First-principles data

[r²SCAN+rVV10 shifted to the HSE06 gap] ErPSe4 [#2]: n∞ = 2.54, high-frequency dielectric constant ε∞ = 6.48, refractive index at a wavelength of 589 nm = 2.77, birefringence Δn at long wavelengths = 0.220, optical anisotropy Δn (589 nm) = 0.280, lowest photon energy with direct absorption coefficient α_dir ≥ 1 μm⁻¹ = 2.39 eV
[r²SCAN shifted to the HSE06 gap+SOC] TlNa2RbI4 [#10]: n∞ = 1.97, high-frequency dielectric constant ε∞ = 3.89, refractive index at a wavelength of 589 nm = 2.06, birefringence Δn at long wavelengths = 0.054, optical anisotropy Δn (589 nm) = 0.069, reciprocal dispersive power = 14